Calculated properties

Compound & Case & Theory & Shortest F-Zr bond length between adsorbate and surface [Å] & Largest change in C-F bond length on adsorption [Å] & Largest change in C-H bond length on adsorption [Å] \\
\hline
CH$_2$F$_2$ adsorbate on a hydroxylated monoclinic ZrO$_2$(-111) surface with a bridging OH coverage of 4.5 per nm² & coverage 0.75 per nm², intact & r²SCAN+rVV10 & 2.52 & 0.029 & -0.006 \\